Calculated properties

Within r2SCAN+rVV10//rev-vdW-DF2, *CH2OH → *HCHO + *H on the Si/Ti-terminated Ti5Si3(0001) facet (remark: the same calculation in rev-vdW-DF2 missed its lab check; run without spin, with rev-vdW-DF2's change with spin added; the program warned about an electronic state) is found to have a transition-state energy relative to the adsorbed reactant of 0.63 eV. subsurface interstitial H under the ferromagnetic Ni(111) surface (the most weakly bound atom of an adsorbed layer of 10.5 H atoms/nm² (5 per cell), with the others left on the surface, most stable site up to 2.15 Å deep) was studied in rev-vdW-DF2, where its perpendicular height of hydrogen measured from the outermost atoms of the clean surface equals -0.90 Å, its nearest H–Ni separation equals 1.75 Å, its minimum separation between this H and the remaining H adatoms equals 2.39 Å, its AIM atomic charge q_H equals -0.17 e and its Δm_tot of the slab equals -2.4 μB. polar orthorhombic (Pca21) ZrO2 with Ga on 6.25% of the cation sites and compensating vacancies on 1.56% of the O sites ((001) film at -2% biaxial strain, one quasi-random Zr30Ga2O63 cell, uniform polarization reversal with oxygen crossing the cation planes, through Pbcm) was studied in HSE06 on r2SCAN+rVV10 geometries (remark: not checked against measurements), where its energy barrier to polarisation reversal, ΔEb equals 136.4 meV per formula unit. The point defect O_As in ZB GaAs (charge +1, C3v symmetry, local vibrational mode: the highest of 2, 2-fold degenerate) was studied in HSE06 at r2SCAN's lattice, where its harmonic vibrational frequency (64-site supercell, single k-point) equals 394 1/cm. scission of the Sn-O linkage in Sn(CH3)(OH)2-OSn(OH)2CH3, a cluster model for a tin-oxo photoresist, by the H2PO4⁻ anion in water (3 further explicit waters, etchant at 1 mol/L, a path on which the metal first binds the new group) was studied in PBE0-D3(BJ)/SMD//B3LYP-D4 (remark: this method missed its lab check; no saddle was found, so a constrained structure stands in for it; includes the metal's uptake of water; the metal may hold too few waters; forms with a further bridge, which can be much lower, were left out), where its Gibbs energy of the third transition state relative to the separated reactants (Sn-O forms and Sn-O breaks, 25 °C) equals -14.4 kJ/mol. Within r2SCAN+rVV10, an N atom (bonded to 2 C and Sn; N-C 1.44 to 1.45 Å, N-Sn 2.03 Å; one of 2 alike) of intact adsorbed Sn(NMe2)4 on clean TiN(100) surface (coverage 0.86 per nm²) (remark: at best metastable, as a reacted form is lower) is found to have a height above the topmost non-hydrogen atom of the adsorbate-free surface of 3.9 Å. Within r2SCAN with HSE06 band edges, the point defect Re_Ga in GaAl7N8 (gallium aluminum nitride) [Cm] (an ordered alloy) (remark: a charge may not be stable) is found to have a highest stable charge state of 4 e. An O atom (in C4H11O3P; bonded to H and P; donating an H bond to Cl; one of 2 alike) of reacted BuPO3H2 (bonded to the surface, from which Cl came loose) on Si(100)-(2×1), with one Cl on each dimer atom (coverage 0.42 per nm²) was studied in r2SCAN ΔSCF on r2SCAN+rVV10 geometries (remark: its lab check passed, but had no case like this; other products may be lower), where its O 1s BE (vs. E_vac of the adsorbate-free surface, one-point calibration to experiment) equals 539.00 eV. the product complex of the gas-phase ligand exchange Ti(CH3)Cl3 + Al(N(CH3)2)3 → Ti(N(CH3)2)Cl3 + Al(N(CH3)2)2(CH3) (singlet) was studied in PBE0-D3(BJ)//ωB97X-D3(BJ) (remark: not checked against measurements), where its enthalpy relative to the separated reactants at 298 K equals -188.8 kJ mol⁻¹. aqueous etching of the Hf-O bond in a Hf(OH)3-OAl(OH)2(H2O) cluster modelling doped or mixed HfO2 by anionic OH⁻ (3 further explicit waters, etchant at 1 mol/L, hydrolysis) was studied in ωB97M-V/C-PCM//B3LYP-D4 (remark: this method missed its lab check; includes the metal's uptake of water; the metal may hold too few waters; forms with a further bridge, which can be much lower, were left out), where its ΔG‡ (Hf–O cleavage, 25 °C, vs. separated reactants) equals -107.9 kJ mol⁻¹. The point defect Be_C in 4H-SiC (4H polytype, charge +3, spin 1/2, on the quasi-cubic site of C, about C1 symmetry, nucleus: Si with 3 C at 1.84 to 1.93 Å and 1 Be at 2.37 Å, 3.15 Å from the atom with the most spin) was studied in PBEsol on HSE06 geometries, where its integrated spin magnetization in the atom's Voronoi volume equals 0.090 electrons. Within ωB97X-D3(BJ), the transition state of the gas-phase silylation Ti(N(CH3)2)2Cl2 + Si2H6 → Ti(N(CH3)2)2(SiH3)Cl + SiH3Cl (singlet path) is found to have a distance between the Si and Cl atoms of the bond being made of 2.28 Å and a Mayer bond order of the developing silicon–chlorine bond of 0.67. Within HSE06 on r2SCAN geometries, an In atom (neighbours O at 2.09, 2.10, 2.11, 2.24 and 2.42 Å; nearest metal Ga at 3.05 Å; 3.4 Å from the defect) at interstitial H (charge +1; as a hydroxyl; nearest metals Zn at 2.4 Å, Zn at 2.4 Å, Zn at 2.7 Å, In at 2.8 Å and Ga at 2.9 Å) in InGaZnO4 (amorphous, low density, 5.24 g/cm³) (remark: such values missed their lab check, which had only other elements; a learned potential made the glass; includes a lasting rearrangement of the glass) is found to have a quadrupole coupling constant C_Q of ¹¹⁵In of 378 MHz and a ηQ of 0.34. An H atom (neighbours Ga at 1.63 Å (which has 3 O), In at 1.99 Å (4 O); nearest O at 2.45 and 2.65 Å) at an O vacancy holding one H (charge 0; as H on metal; the missing O was bonded to 1 In and 2 Ga; nearest metals In at 2.1 Å, Ga at 2.1 Å, Ga at 2.2 Å, Ga at 3.1 Å and In at 3.4 Å) in amorphous indium gallium oxide with an atomic In:Ga ratio of 1:1 was studied in r2SCAN (remark: a learned potential made the glass; this form is never the stable one in HSE06), where its s-orbital spin population in the atom's PAW sphere equals 0.006 electrons. Within LDA, Pr-substituted Pbca HfO2 (antipolar orthorhombic), Pr/(all cations) = 12.5%, compensating O vacancy site fraction = 3.12% (stress-free, one quasi-random Hf28Pr4O62 cell) (remark: not checked against measurements) is found to have a shortest cell edge in the pseudocubic setting of 5.043 Å, a bpc (apc ≤ bpc ≤ cpc) of 5.096 Å and a longest pseudocubic lattice parameter of 5.168 Å. the reaction Al(CH3CH(CH2)CH3)(CH3O)* → Al(CH3CH(CH2)CH3)* + CH3O* on Al-terminated D023-ZrAl3(110) was studied in harmonic transition-state theory on rev-vdW-DF2 (remark: this method missed its lab check on barriers), where its base-10 logarithm of the forward reaction rate constant in s⁻¹ at 200 °C equals 6.0, its base-10 logarithm of the forward reaction rate constant in s⁻¹ at 300 °C equals 7.1, its base-10 logarithm of the forward reaction rate constant in s⁻¹ at 400 °C equals 7.9 and its log10(k_rev/s⁻¹) at 300 °C, per site at unit coverages equals 8.8. Within DD-PBE0 on HSE06 geometries, Ga on Al's site next to a vacancy of N in wurtzite AlN [P63mc] (charge -2, spin 1/2, about Cs symmetry, nucleus: Al with 3 N at 1.94 to 1.96 Å, 2.71 Å from the atom with the most spin, mean of 2 alike) is found to have a ²⁷Al nuclear quadrupole coupling constant (NQCC) of 6.51 MHz and an integrated spin magnetization in the atom's Voronoi volume of 0.178 electrons. Within optB86b-vdW on r2SCAN geometries, iron diffusion via vacancies in NbSi2 (niobium silicide) [P6222] (on Nb's site, paired with a vacancy of Nb) (remark: the same calculation in r2SCAN missed its lab check; an upper bound) is found to have an Ea for diffusion at constant cv of 4.39 eV. Within r2SCAN+rVV10, the band of the C-C stretch of CH bonded to two C (mixed with the bend of CH bonded to two C; the 3rd highest in wavenumber of 4 such; one mode per cell) at the reacting site after the step RuCp2 → Ru(C5H5)* + C5H5* on bare Al(111) (1.1 nm² cell) (remark: the product may have lower forms) is found to have a d_avg of the bonds involved in the stretching mode of 1.417 Å, a Cartesian force constant of the bonded pair projected onto the bond axis of 28.1 eV/Å² and a participation of the named motion in the band of 77 %. interstitial Au in amorphous Cu50Zr50 (relaxed from the largest voids, mean over sites) was studied in RPBE on r2SCAN geometries (remark: the same calculation in r2SCAN missed its lab check; a learned potential made the glass; other atoms move most in some hops; single hops understate the barrier to diffusion), where its activation energy of the lowest-barrier elementary jump equals 0.86 eV. the antipolar Pbca polymorph of HfO2 containing 3.12% lanthanum in its cation sublattice and 1.56% hydrogen in its anion sublattice (stress-free, one quasi-random Hf31LaO63H cell) was studied in LDA (remark: not checked against measurements), where its shortest cell edge in the pseudocubic setting equals 4.967 Å, its bpc (apc ≤ bpc ≤ cpc) equals 5.019 Å and its longest pseudocubic lattice parameter equals 5.186 Å. Within B2GP-PLYP-D3(BJ)//ωB97X-D3(BJ), gaseous Fe(C6H6)(C4H6)⁺ (doublet, cation of: (benzene)(butadiene)iron) (remark: spin-contaminated) is found to have an electronic energy of the S = 3/2 state relative to the S = 1/2 state of 0.07 eV. Within DD-PBE0 on HSE06 geometries, the point defect Mn_Hf in HfZrO4 (hafnium zirconium oxide) [Pc] (polar orthorhombic phase, Hf and Zr in alternate (001) planes, charge -2, spin 5/2, about C1 symmetry, nucleus: Zr with 7 O at 2.06 to 2.26 Å, 3.43 Å from the atom with the most spin) (remark: not checked against measurements) is found to have a CQ(⁹¹Zr) of -16.5 MHz. a C adatom on Zn(0001) was studied in transition-state theory on r2SCAN+rVV10 (remark: this method missed its lab check on barriers; the adatom is partly embedded, or the surface buckles under it; the prefactor is assumed, and may be tenfold off), where its k_hop per path along the easiest direction (T = 25 °C) equals 210000 s⁻¹, its k_hop per path along the easiest direction (T = 100 °C) equals 8.3e+06 s⁻¹, its k_hop per path along the easiest direction (T = 250 °C) equals 6e+08 s⁻¹ and its k_hop per path along the easiest direction (T = 400 °C) equals 6.9e+09 s⁻¹. A C atom (bonded to H and 2 C; one of 2 alike) of intact adsorbed CoCp2 on uncovered, distorted (100) face of TaN in its cubic phase (coverage 0.65 per nm²) was studied in PBEsol ΔSCF on r2SCAN+rVV10 geometries (remark: its lab check passed, but had no case like this; the thin slab distorts; the surface is metastable, as it has a lower form; partly dissociated, with a bond stretched by over 18%; the slab is probably too thin, so it may be 0.4 eV off), where its C 1s binding energy (referenced to the Fermi level, calibrated to one measured line) equals 284.51 eV. diffusion of the interstitial O along the coincidence interface of tetragonal WSi2(110) with N-terminated TiN(111) (matched at 4:9 surface cells, rotated by 0.2°, TiN strained by 1.2% and 0.4%) was studied in r2SCAN (remark: this method missed its lab check; an idealized interface; some host atoms leave their sites in the lowest form), where its migration barrier along [-111] equals 1.46 eV, its in-plane diffusion barrier normal to [-111] equals 1.46 eV, its excess migration barrier over bulk for the easiest direction equals 0.51 eV and its migration barrier in the easiest direction minus the bulk's, plus the segregation energy equals -3.69 eV. polar orthorhombic (Pca21) HfO2 with Ca on 6.25% of the cation sites and compensating vacancies on 3.12% of the O sites ((001) film at -2% biaxial strain, one quasi-random Hf30Ca2O62 cell, uniform polarization reversal through the tetragonal structure) was studied in HSE06 on r2SCAN+rVV10 geometries (remark: not checked against measurements), where its energy barrier to polarisation reversal, ΔEb equals 55.0 meV per formula unit. A free-standing [110] nanowire (d = 0.99 nm) of Os-Al compound OsAl [Pm-3m] (24 atoms per repeat, as Al12Os12, 300 K, current along the wire) was studied in PBEsol + non-self-consistent spin-orbit coupling on rescaled r2SCAN geometries (remark: not checked against measurements; partly reconstructed from the ideal cut; very sensitive to the Fermi level), where its ballistic conductance equals 1.38 G₀, its area-specific ballistic conductance G_bal/A equals 0.141 ×10¹⁵ S/m², its ballistic conductance per area normalized to the bulk value equals 0.113 and its σ/σ_bulk (same constant τ) equals 0.0281. The adsorbed product of the step Hf-N-H* + Si2Cl6 → Hf-N-Si(SiCl3)Cl2* + HCl (earlier: HfCl4 binds at N-H and loses Cl as HCl, then NH3 replaces the grafted group's Cl with NH2, releasing HCl (three times); SiCl3 = trichlorosilyl) on (0001)-oriented β-Si3N4 with surface concentrations of 6.0 × 10¹⁴ NH2/cm² and 6.0 × 10¹⁴ NH/cm² (coverage 0.67 per nm²) was studied in r2SCAN on r2SCAN+rVV10 geometries (remark: the product may have lower forms), where its adsorption-induced vacuum level shift ΔE_vac (relative to the surface without adsorbate) equals 1.96 eV. The point defect Ir_C in Mo2C (molybdenum carbide) [Pbcn] was studied in r2SCAN, where its QTAIM atomic charge q(Ir) equals -1.25 e, its local magnetic moment on Ir equals 0 μB, its Ω_rel equals 14.9 Å³ and its shortest iridium-molybdenum distance equals 2.30 Å. Within r2SCAN, a Ga atom (bonded to 4 O at 1.83 to 1.90 Å) in amorphous In-Ga oxide (In:Ga = 1:2) (defect-free, quenched sample 7) (remark: such values missed their lab check; a learned potential made the glass) is found to have a ⁷¹Ga quadrupole coupling constant (C_Q) of -23.3 MHz and a ηQ of 0.52. The band of the umbrella of CH3 bonded to Ru (one mode per cell) at the reacting site after the step Pt(MeCp)Me3 → Pt(MeCp)Me2* + Me* on Ru(0001) with 0.25 ML of O in hcp hollows, (2×2) (1.0 nm² cell) was studied in r2SCAN+rVV10 (remark: not checked against measurements; the product may have lower forms), where its IR band intensity per simulation cell (electric field along the surface normal) equals 0.5 km/mol.